[PBEsol] O4WY in Cmmm, -2% biaxial strain in the (001) plane: density of states N(E) averaged over approximately E_F ± 0.2 eV = 0.391 states/eV per atom, strain energy E_s = 8.781 meV per atom, ⟨σ_∥⟩ (tension positive) = -5.793 GPa
[HSE12] RuCuP in F-43m: density of states N(E) averaged over approximately E_F ± 0.2 eV = 0.359 states/eV per atom, average electron speed at the Fermi level = 8.238 10⁵ m/s
[LDA] AuBr3IKRb in Pm: density of states N(E) averaged over approximately E_F ± 0.2 eV = 0.387 states/eV per atom
[BEEF-vdW] CaPd2Sn in R-3m: density of states N(E) averaged over approximately E_F ± 0.2 eV = 0.535 states/eV per atom, average electron speed at the Fermi level = 6.715 10⁵ m/s
[r2SCAN] AlCo2Ta in P4/mmm: density of states N(E) averaged over approximately E_F ± 0.2 eV = 0.640 states/eV per atom, average electron speed at the Fermi level = 4.147 10⁵ m/s
[PBEsol] AlLa in P6_3/mmc (remark: doubtful): density of states N(E) averaged over approximately E_F ± 0.2 eV = 0.849 states/eV per atom
[r2SCAN-L] ordered In0.5Al0.5Si in P4/mmm: density of states N(E) averaged over approximately E_F ± 0.2 eV = 0.440 states/eV per atom, average electron speed at the Fermi level = 9.289 10⁵ m/s
[HSE06] C2MoN2Nb3 in Pmm2: density of states N(E) averaged over approximately E_F ± 0.2 eV = 0.348 states/eV per atom